DFT results

Calculations on Pt9Al2Sn intermetallic (P-3m1) with DFT (PBEsol) yield an elastic constant C33 of 391.6 GPa, an elastic constant C44 of 89.35 GPa, a Poisson's ratio (Hill average) of 0.326, a longitudinal speed of sound in a polycrystal of 4.604 km/s, a transverse speed of sound in a polycrystal of 2.338 km/s and an elastic Debye temperature of 315.9 K.